DFT results

Crystal, Space group, Method, Result
InHfTe₂, R3m, r2SCAN+rVV10, unscreened Drude plasma energy 3.07 eV; smallest principal Drude plasma energy ħω_p 2.00 eV; position of the lowest plasmon resonance 15.24 eV; fraction of incident sunlight absorbed by an opaque specimen 55 %; VLT (10 nm film) 45 %; spectral width of the hyperbolic regime 0.00 eV
La6CoRu, R-3, DFT-r2SCAN, unscreened Drude plasma energy 2.46 eV; smallest principal Drude plasma energy ħω_p 2.37 eV; position of the lowest plasmon resonance 9.67 eV; −ε_1/ε_2 at 633 nm 0.18; fraction of incident sunlight absorbed by an opaque specimen 39 %; VLT (10 nm film) 24 %
CaIr₂Al₂, P4/nmm, DFT-r2SCAN, unscreened Drude plasma energy 3.97 eV; smallest principal Drude plasma energy ħω_p 2.61 eV; position of the lowest plasmon resonance 17.53 eV; fraction of incident sunlight absorbed by an opaque specimen 40 %; VLT (10 nm film) 21 %; spectral width of the hyperbolic regime 0.00 eV
Sc₂Pd, Pnma, DFT-r2SCAN, unscreened Drude plasma energy 2.28 eV; smallest principal Drude plasma energy ħω_p 1.65 eV; position of the lowest plasmon resonance 12.60 eV; −ε_1/ε_2 at 633 nm 0.16; fraction of incident sunlight absorbed by an opaque specimen 47 %; VLT (10 nm film) 35 %
Cu₂Au₄Al, I4/mmm, DFT-r2SCAN, unscreened Drude plasma energy 6.40 eV; smallest principal Drude plasma energy ħω_p 6.11 eV; −ε_1/ε_2 at 633 nm 1.1; fraction of incident sunlight absorbed by an opaque specimen 27 %; VLT (10 nm film) 37 %; spectral width of the hyperbolic regime 0.00 eV
In2Ga, I4/mcm, DFT-r2SCAN, unscreened Drude plasma energy 8.71 eV; smallest principal Drude plasma energy ħω_p 8.62 eV; position of the lowest plasmon resonance 11.69 eV; −ε_1/ε_2 at 633 nm 2.1; fraction of incident sunlight absorbed by an opaque specimen 12 %; VLT (10 nm film) 12 %
Sr₂Zn₅Al₃, P4̄m2, DFT-r2SCAN, unscreened Drude plasma energy 5.27 eV; smallest principal Drude plasma energy ħω_p 4.55 eV; position of the lowest plasmon resonance 11.82 eV; −ε_1/ε_2 at 633 nm 0.30; fraction of incident sunlight absorbed by an opaque specimen 34 %; VLT (10 nm film) 24 %
YRhCuAu, Pmmm, DFT-r2SCAN, unscreened Drude plasma energy 3.47 eV; smallest principal Drude plasma energy ħω_p 3.37 eV; position of the lowest plasmon resonance 12.68 eV; fraction of incident sunlight absorbed by an opaque specimen 42 %; VLT (10 nm film) 16 %; spectral width of the hyperbolic regime 0.00 eV
Mg₂SbN, R3̄m, DFT-r2SCAN, unscreened Drude plasma energy 6.39 eV; smallest principal Drude plasma energy ħω_p 0.30 eV; position of the lowest plasmon resonance 16.42 eV; interband absorption onset energy 0.62 eV; −ε_1/ε_2 at 633 nm 0.03; fraction of incident sunlight absorbed by an opaque specimen 42 %
B1 neodymium monosulfide, -, DFT-r2SCAN, unscreened Drude plasma energy 6.69 eV; position of the lowest plasmon resonance 2.86 eV; width of the transparency window above the plasmon 1.14 eV; −ε_1/ε_2 at 633 nm 5.1; fraction of incident sunlight absorbed by an opaque specimen 21 %; VLT (10 nm film) 82 %
La2TlGe2, P4/mbm, DFT-r2SCAN, unscreened Drude plasma energy 3.37 eV; smallest principal Drude plasma energy ħω_p 2.71 eV; position of the lowest plasmon resonance 12.39 eV; fraction of incident sunlight absorbed by an opaque specimen 45 %; VLT (10 nm film) 23 %; spectral width of the hyperbolic regime 0.06 eV
CaY₂CBi, P4/mmm, DFT-r2SCAN, unscreened Drude plasma energy 3.43 eV; smallest principal Drude plasma energy ħω_p 3.27 eV; position of the lowest plasmon resonance 13.33 eV; fraction of incident sunlight absorbed by an opaque specimen 59 %; VLT (10 nm film) 47 %; spectral width of the hyperbolic regime 0.00 eV
Sc₂FeCu, Fm3̄m, DFT-r2SCAN, unscreened Drude plasma energy 3.75 eV; position of the lowest plasmon resonance 13.25 eV; −ε_1/ε_2 at 633 nm 0.56; fraction of incident sunlight absorbed by an opaque specimen 41 %; VLT (10 nm film) 35 %; mean imaginary dielectric constant ε₂ due to interband transitions at wavelengths of 800 to 2500 nm 37
Sc₆CoSb₂, P6̄2m, DFT-r2SCAN, unscreened Drude plasma energy 2.00 eV; smallest principal Drude plasma energy ħω_p 1.49 eV; position of the lowest plasmon resonance 14.84 eV; fraction of incident sunlight absorbed by an opaque specimen 52 %; VLT (10 nm film) 34 %; spectral width of the hyperbolic regime 0.00 eV
Mg₃Pd₁₂Au, P4/mmm, DFT-r2SCAN, unscreened Drude plasma energy 5.04 eV; smallest principal Drude plasma energy ħω_p 4.90 eV; −ε_1/ε_2 at 633 nm 0.56; fraction of incident sunlight absorbed by an opaque specimen 31 %; VLT (10 nm film) 27 %; spectral width of the hyperbolic regime 0.00 eV
La₂NiPd₄Ga₃, P4̄m2, DFT-r2SCAN, unscreened Drude plasma energy 4.20 eV; smallest principal Drude plasma energy ħω_p 2.89 eV; position of the lowest plasmon resonance 11.53 eV; −ε_1/ε_2 at 633 nm 0.67; fraction of incident sunlight absorbed by an opaque specimen 36 %; VLT (10 nm film) 36 %